Calculations on Ca7Sn3O2 (Cmmm) with r2SCAN meta-GGA yield a formation energy of -1.5 eV atom⁻¹.